compound, symmetry, system, theory, peak figure of merit with electrons at 900 K for the lattice scaled from 300 K
magnesium orthogermanate, Fd-3m, -, "derived from AMSET without the carriers' screening of phonons (r2SCAN's bands fitted to HSE06's, with spin-orbit coupling), and from the phonons' Boltzmann equation (r2SCAN)", 0.0186
spinel cadmium indate, -, -, "derived from AMSET without the carriers' screening of phonons (r2SCAN's bands fitted to HSE06's, with spin-orbit coupling), and from the phonons' Boltzmann equation (r2SCAN)", 0.0498
In2Ga3As3S3, P31m, temperature: 300, "derived from AMSET without the carriers' screening of phonons (r2SCAN's bands fitted to HSE06's, with spin-orbit coupling), and from the phonons' Boltzmann equation (r2SCAN)", 0.1998
SrLaO2Br, Cmcm, -, "derived from AMSET without the carriers' screening of phonons (r2SCAN's bands fitted to HSE06's, with spin-orbit coupling), and from the phonons' Boltzmann equation (r2SCAN)", 0.26
MgCdZn2O4, I-42m, -, "derived from AMSET without the carriers' screening of phonons (r2SCAN's bands fitted to HSE06's, with spin-orbit coupling), and from the phonons' Boltzmann equation (r2SCAN)", 0.0675
MgBe2Se3, Cc, -, "derived from AMSET without the carriers' screening of phonons (r2SCAN's bands fitted to HSE06's, with spin-orbit coupling), and from the phonons' Boltzmann equation (r2SCAN+rVV10)", 0.165
Li2BaSiTe4, I-42m, -, "derived from AMSET without the carriers' screening of phonons (r2SCAN's bands fitted to HSE06's, with spin-orbit coupling), and from the phonons' Boltzmann equation (r2SCAN)", 0.499
Mg2SeS, P-4m2, -, "derived from AMSET without the carriers' screening of phonons (r2SCAN's bands fitted to HSE06's, with spin-orbit coupling), and from the phonons' Boltzmann equation (r2SCAN+rVV10)", 0.062
rock-salt magnesium selenide, Fm-3m, -, "derived from AMSET without the carriers' screening of phonons (r2SCAN's bands fitted to HSE06's, with spin-orbit coupling), and from the phonons' Boltzmann equation (r2SCAN)", 0.261
Zn2InPN4, Pmn21, -, "derived from AMSET without the carriers' screening of phonons (r2SCAN's bands fitted to HSE06's, with spin-orbit coupling), and from the phonons' Boltzmann equation (r2SCAN)", 0.0387
chalcopyrite BeSiSb2, I-42d, -, "derived from AMSET without the carriers' screening of phonons (r2SCAN's bands fitted to HSE06's, with spin-orbit coupling), and from the phonons' Boltzmann equation (r2SCAN+rVV10)", 0.304
GaSbS4, P2/m, -, "derived from AMSET without the carriers' screening of phonons (r2SCAN's bands fitted to HSE06's, with spin-orbit coupling), and from the phonons' Boltzmann equation (r2SCAN+rVV10)", 0.35
CuZn2GaS4, I-42m, -, "derived from AMSET without the carriers' screening of phonons (r2SCAN's bands fitted to HSE06's, with spin-orbit coupling), and from the phonons' Boltzmann equation (r2SCAN)", 0.102
Bi3Mo2SbO12, P1, -, "derived from AMSET without the carriers' screening of phonons (r2SCAN's bands fitted to HSE06's, with spin-orbit coupling), and from the phonons' Boltzmann equation (r2SCAN)", 0.171
SrGeOSe2, P212121, -, "derived from AMSET without the carriers' screening of phonons (r2SCAN's bands fitted to HSE06's, with spin-orbit coupling), and from the phonons' Boltzmann equation (r2SCAN+rVV10)", 0.257
RbLaS4, P4/nbm, -, "derived from AMSET without the carriers' screening of phonons (r2SCAN's bands fitted to HSE06's, with spin-orbit coupling), and from the phonons' Boltzmann equation (r2SCAN)", 1.273